Calculated properties

- o-HfO2 (Pca21), titanium-for-hafnium substitution, charge -2, spin 1, about C1 symmetry, nucleus: O with 2 Hf at 2.03 to 2.04 Å and 1 Ti at 2.15 Å, 2.15 Å from the atom with the most spin: r²SCAN on HSE06 geometries (remark: the electron may be partly the host's own; in a test radical the isotropic part was over 25% off the all-electron value) isotropic ¹⁷O hyperfine constant A_iso 1.83 MHz, A_dip(¹⁷O) (A∥ = A_iso + 2A_dip) 0.24 MHz
- MgO, complex of a missing magnesium atom and a sodium-for-magnesium substitution, charge 0, spin 3/2, about Cs symmetry, nucleus: O with 6 Mg at 2.07 to 2.14 Å, 5.83 Å from the atom with the most spin: r²SCAN on HSE06 geometries (remark: in a test radical the isotropic part was over 25% off the all-electron value) isotropic ¹⁷O hyperfine constant A_iso -1.58 MHz, A_dip(¹⁷O) (A∥ = A_iso + 2A_dip) -2.37 MHz